1. rhombohedral TlSbO₃ (space group R3̄, rhombohedral): PBEsol, with HSE06's band energies ρ_acoustic/ρ_total for holes, to the nearest 5% 0.00 %, momentum relaxation time τm for holes 11 fs, mobility of holes in the c direction for tetragonal, trigonal or hexagonal symmetry 24 cm2/V·s, μp along the axis of maximum hole mobility, from full matrix elements 24 cm2/V·s, p-type Seebeck coefficient magnitude predicted by that model for 10¹⁸ carriers/cm³ 450 uV/K, valence-band DOS mass m*_DOS based on HSE06 band energies 0.90 m0
2. cubic MgTe (space group F4̄3m, cubic): PBEsol, with HSE06's band energies ρ_acoustic/ρ_total for holes, to the nearest 5% 15 %, momentum relaxation time τm for holes 19 fs, μp along the axis of maximum hole mobility, from full matrix elements 35 cm2/V·s, p-type Seebeck coefficient magnitude predicted by that model for 10¹⁸ carriers/cm³ 490 uV/K, valence-band DOS mass m*_DOS based on HSE06 band energies 1.47 m0, p-type weighted mobility μp(md*/m0)^(3/2) 62 cm2/V·s